According to DFT-HSE06, rhodium rhenium arsenide (Rh3ReAs4) [Pm] (+2% biaxial strain in the (001) plane) has a density of states within about 0.2 eV of the Fermi energy of 0.388 states/eV per atom, an E_strain of 10.57 meV per atom and an average in-plane normal stress (+ tensile, − compressive) of 5.439 GPa.
According to DFT (LDA), hafnium zirconium cobalt silicide (HfZrCoSi2) [I-4m2] has a density of states within about 0.2 eV of the Fermi energy of 0.967 states/eV per atom, a near-E_F spin polarization of 18.60 %, a G_H of 33.71 GPa, a VRH-averaged elastic modulus E of 94.44 GPa, an elastic constant C11 of 206.7 GPa and an elastic constant C12 of 133.9 GPa.
According to DFT (LDA), alpha-B2O3 [P3_121] (remark: doubtful) has a reciprocal of the direction-averaged inverse hole effective mass of 3.430 m₀.
According to PET-OMAD-S (machine-learned potential), the Li-Nb-Os-Sn compound LiNbOsSn [F-43m] has a longitudinal acoustic velocity (polycrystalline average) of 4.810 km s⁻¹, a speed of sound (shear waves, polycrystal) of 2.413 km s⁻¹ and a Θ_D (elastic) of 322.4 K.
At the MS-B86bl level, the Nb-Ru-Al compound NbRu5Al4 [P4/mmm] (at 3 GPa) shows an average volume per atom of 13.7 Å3/atom.
According to r²SCAN+rVV10, 3R-Ta2CS2 has a density of states within about 0.2 eV of the Fermi energy of 0.262 states/eV per atom.
At the DFT-PBEsol level, cadmium tin mercury telluride (Cd2SnHg3Te6) [Cm] (at 4 GPa) shows a density of states within about 0.4 eV of the Fermi energy of 0.342 states/eV per atom.
According to DFT (LDA), CaLaPTe [R3m] (remark: without LO-TO splitting) has a top zone-centre optical mode of 243 1/cm.
According to DFT-HSE06, the W-Rh compound WRh7 [Fm-3m] has a density of states within about 0.2 eV of the Fermi energy of 0.597 states/eV per atom.
According to DFT-HSE06, Al2TaNbO8 [P-1] has a calculated E_g of 4.88 eV.
According to DFT-r2SCAN, C4H7BrINS2 [Cc] has a m_e* of 4.92 m₀.
According to DFT-HSE06, Pt3Co2 [Cmmm] has a density of states within about 0.2 eV of the Fermi energy of 0.316 states/eV per atom, a near-E_F spin polarization of -14.70 % and a largest on-site spin moment of 2.505 μB.
At the MACE-MPA-0 (machine-learned potential) level, sodium bismuth tin oxide (NaBiSn2O6) [C2/m] shows an average volume per atom of 16.9 Å3/atom.
At the DFT-r2SCAN level, ZnGa3 [P4/mmm] (+1.5% uniaxial strain along [110]) (remark: doubtful) shows an E_strain of 1.142 meV per atom.
At the r²SCAN+D4 level, Cs2UO2Cl4 [C2/m] (+2.25% biaxial strain in the (001) plane) shows a lowest optical phonon frequency at Γ (imaginary shown as negative) of 39.35 1/cm, an orientationally averaged electronic relative permittivity ε_r,∞ of 2.754 and a n_avg (long-wavelength limit, mean over directions) of 1.660. In experiments on unstrained Cs2UO2Cl4 (C2/m), the refractive index is 1.614 (at 589 nm, least principal value).
At the PET-OMat-S (machine-learned potential) level, delafossite AgGaO2 [R-3m] shows a G_H of 45.30 GPa, a VRH-averaged elastic modulus E of 121.8 GPa, an elastic constant C11 of 212.7 GPa, an elastic constant C12 of 74.35 GPa, an elastic constant C13 of 63.52 GPa and an elastic constant C33 of 375.0 GPa.